Computed values

r2SCAN+rVV10 predicts that a neutral I vacancy (V_I) in Ca₂I₆Pb [P3̄1m] (27-atom cell, μ_i = μ_i(pure element)) has a formation energy E_f of 3.45 eV. DFT-PBEsol predicts that Ge₂Hf₆Pt [P31m] has a D(E) averaged from about 0.4 eV below to about 0.4 eV above E_F of 0.836 states/eV per atom. r2SCAN+SOC gives a Re-on-Mo substitution (Re_Mo) (site 2 of 3) in Mo₆NbV [P4/mmm] (1/24 substitution) a substitutional energy of -0.29 eV. DFT-HSE06 gives a neutral Ge vacancy (V_Ge) (site 2 of 2) in C₃GeSi [Cm] (50-atom cell, μ_i = μ_i(pure element)) (remark: doubtful: it includes the strain energy of another functional's geometry) a formation energy E_f of 0.45 eV.